First-principles data

rev-vdW-DF2//r²SCAN+rVV10 predicts that a neutral O atom on N's site in InN (0001) surface, 2×2, In adatoms, otherwise adsorbate-free (A = 1.30 nm² per surface cell) (remark: r2SCAN+rVV10 missed its lab check; the polar slab has an unscreened field) has an E_seg (layer 6 → layer 2), negative if favorable of -0.70 eV and an energy of the atom in the fourth layer relative to the sixth layer of -0.10 eV. r²SCAN gives polar orthorhombic ZrO2 doped with 6.25% Si (cation-site basis), dopant-ordered by filling adjacent cation planes perpendicular to the Pca2_1 c axis in turn (relaxed lattice, Zr30Si2O64 simulation cell) (remark: not checked against measurements) a unit-cell edge length a of 5.326 Å, a b-axis length of 5.049 Å and a lattice constant c of 5.079 Å. HSE06 gives interstitial hydrogen near the interface between amorphous Al2O3 and the underlying amorphous InGaZn4O7 (6.9 Å from interface 2 in a-InGaZn4O7, bonded to 1 O for q = +1 and to 1 In + 1 Zn for q = -1) (remark: one site in one model) a net spin polarization N↑ − N↓ in charge state -1 of 0.00 μ_B, a length of the shortest bond formed by the H atom, with Zn, charge state -1 of 1.803 Å and an IAO partial charge on H (charge state -1) of -0.36 e. r²SCAN-D4//ωB97X-D3(BJ) gives gaseous Rh(MeCp) (name: (methylcyclopentadienyl)rhodium) (remark: the singlet is spin-contaminated, so the true gap is probably about twice this) a ΔE(triplet → singlet) excluding zero-point energy of 0.23 eV. r²SCAN on r²SCAN+rVV10 geometries gives intact adsorbed hexafluoroacetylacetone (enol) on bare Mo(110) (coverage 0.89 per nm²) a post-adsorption work function φ of 4.58 eV. rev-vdW-DF2//r²SCAN+rVV10 predicts that the reaction Mo(NMe2)4 → Mo(NMe2)3* + NMe2* (with one of the surface's OH2 pulled off it and onto the Mo in the product's settled form; Mo(NMe2)4 = tetrakis(dimethylamido)molybdenum) on amorphous Ta2O5 with 4.7×10¹⁴ OH/cm² (A = 1.27 nm² per cell) (remark: r2SCAN+rVV10 missed its lab check on barriers; from a constrained structure, not a true saddle; one patch of a glass that a learned potential made; the slab has a lower form) has an E_TS − E_IS, with the adsorbed state as initial state (IS) of -0.05 eV and an energy of the transition state with respect to the separated reactants of -1.43 eV. B3LYP-D4/C-PCM with no outer waters gives aqueous-phase [In(NO3)3(H2O)3] (octahedral, singlet, ligand bound by 3 O; ligand, in any protonation state: nitrate) an O–H bond length for the most positively charged H of 0.974 Å, a zero-point energy correction of 323.2 kJ mol⁻¹ and an indium coordination number (CN) of 6. B2GP-PLYP-D3(BJ)//ωB97X-D3(BJ) gives the gas-phase dissociative ionization e⁻ + MnCl(CO)3 → MnCl(CO)2⁺ + CO + 2 e⁻ (remark: not checked against measurements) a 0 K thermochemical limit for the reaction of 8.47 eV.